First-principles data

* YbF3 (Pnma): DFT-r2SCAN energy above hull 0.0 meV/atom, cohesive energy 5.29 eV/atom, density 8.08 g/cm³, formation energy with spin-orbit coupling -4.153 eV/atom [expt.: density 8.17 g/cm³, formation enthalpy -1570 kJ/mol, or -4.068 eV/atom (298 K)]
* NiScP (#62): r2SCAN+SOC (remark: The undoped crystal's own electrons and holes change the coefficient by 10 μV/K or more up to 10²⁰ per cm³ at 300 K, up to 10²⁰ at 600 K and up to 10²¹ at 900 K, and the second set's often at heavier doping and lower temperature too. Those values, of which some even have their sign reversed, hang on the overlap, and on giving electrons and holes the same relaxation time. r2SCAN can close a real gap. HSE06 gives these bands no gap) undoped carriers of each sign (300 K) 5.7e+19 per cm³, undoped carriers of each sign (600 K) 1.5e+20 per cm³, undoped carriers of each sign (900 K) 3.1e+20 per cm³
* GaMg2CuSe4 (#121): r2SCAN+SOC undoped conductivity over relaxation time (900 K) 0.0017 ×10¹⁸ per Ω m s
* LiU3O8 (Amm2): r2SCAN+U energy of formation -3.3 eV per atom
* YAgW2O8 (C2/m): DFT-r2SCAN rms displacement along one axis at 0 K (Ag) 0.054 Å, rms displacement along one axis at 0 K (Y) 0.036 Å, rms displacement along one axis at 0 K (W) 0.028 Å, rms displacement along one axis at 0 K (O) 0.057 Å
* LaEuI4 (C2/c), at 300 K: r2SCAN+rVV10 lattice thermal conductivity (a) 0.88 W/(m K), lattice thermal conductivity (b) 0.52 W/(m K), lattice thermal conductivity (c) 0.81 W/(m K)
* Zn3Se2S (#9): DFT-r2SCAN elastic constant (C46) -11.6 GPa
* ZnTeO4 (#13): DFT-r2SCAN rms displacement at 298 K (O, a) 0.080 Å, rms displacement at 298 K (O, b) 0.077 Å, rms displacement at 298 K (O, c) 0.075 Å
* IrNa3O4 (#65), at T = 300 K: DFT-r2SCAN lattice thermal conductivity 8.9 W/(m K), isotopically pure lattice thermal conductivity 8.9 W/(m K), lattice thermal conductivity in 100 nm grains 6.4 W/(m K), lattice thermal diffusivity 3.1 mm²/s, isochoric heat capacity 2.85 MJ/(m³ K), heat capacity weighted anharmonic linewidth percent of frequency 3.7
* Gd3Si2S8Br (C2/c): DFT-r2SCAN (remark: has imaginary modes; without LO-TO splitting) top optical phonon 572 cm⁻¹
* orthorhombic-I HfO2 (#61), at T = 300 K: DFT-r2SCAN frequency below which heat is carried (50%) 71 cm-1, frequency below which heat is carried (90%) 181 cm-1
* Ag2ZnSnS4 (I-4): HSE06+SOC undoped conductivity over relaxation time (a, 900 K) 0.00021 ×10¹⁸ per Ω m s, undoped conductivity over relaxation time (c, 900 K) 0.00022 ×10¹⁸ per Ω m s
* HfCs2S3 (#63), at T = 300 K: r2SCAN+rVV10 frequency below which heat is carried (50%) 47 cm-1, frequency below which heat is carried (90%) 298 cm-1
* Mn2CoS4 (#12), at T = 300 K: DFT-r2SCAN (remark: metallic, and in good metals electrons carry most of the heat; the lattice part leaves out scattering by electrons, so may be too high) lattice thermal conductivity within one 100 nm grain (a) 1.1 W/(m K), lattice thermal conductivity within one 100 nm grain (b) 1.7 W/(m K), lattice thermal conductivity within one 100 nm grain (c) 1.3 W/(m K)
* Rb3SiF7 (P4/mbm), electrons: r2SCAN+SOC Seebeck coefficient at 300 K (doping 1e+18 per cm³) -404 μV/K, Seebeck coefficient at 300 K (doping 1e+19 per cm³) -212 μV/K, Seebeck coefficient at 300 K (doping 1e+20 per cm³) -67 μV/K
* 2H-ScCuO2 (#194): DFT-r2SCAN static permittivity 12
* B33 NiZr (#63): DFT-r2SCAN resistivity rise at 300 K 0.36 % per K, resistivity at 77 K 4.2 μΩ cm, resistivity of 8nm wire along best of three axes at 300 K 31 μΩ cm, current weighted mean free path at 300 K 7.2 nm, Drude lifetime at 300 K 14 fs, electronic thermal conductivity by Wiedemann Franz at 300 K 30 W/(m K)
* Ga4BaO7 (#31): DFT-r2SCAN specific heat at 300 K 0.431 J/(g K)
* V3SnO9 (#9): r2SCAN+U and HSE06 (remark: signs depend on the cell's orientation) piezoelectric strain coefficient (d31) -0.5 pC/N, piezoelectric strain coefficient (d32) -0.8 pC/N, piezoelectric strain coefficient (d33) 1.0 pC/N, piezoelectric strain coefficient (d35) 0.1 pC/N
* SnLa3O6 (#148), conduction electrons: HSE06+SOC Seebeck coefficient at 300 K (doping 1e+18 per cm³) -702 μV/K, Seebeck coefficient at 300 K (doping 1e+19 per cm³) -503 μV/K, Seebeck coefficient at 300 K (doping 1e+20 per cm³) -304 μV/K, Seebeck coefficient at 300 K (doping 1e+21 per cm³) -97 μV/K
* Sn3PdRh2Y3 (#189): PBEsol+SOC highest phonon energy 25 meV
* CaSr3S4 (#65): r2SCAN+rVV10 mean phonon frequency (Sr) 127 cm-1, mean phonon frequency (Ca) 170 cm-1, mean phonon frequency (S) 207 cm-1
* V2AgO6 (#2), at T = 300 K: DFT-r2SCAN lattice thermal conductivity within one 100 nm grain (a) 6.1 W/(m K), lattice thermal conductivity within one 100 nm grain (b) 4.1 W/(m K), lattice thermal conductivity within one 100 nm grain (c) 4.0 W/(m K)
* RuCuCa2O6 (#14), at T = 300 K: DFT-r2SCAN cubic forces at classical thermal displacements percent of harmonic 18, four phonon percent of heat carrying phonons scattering 9, tunnelling percent of conductivity 13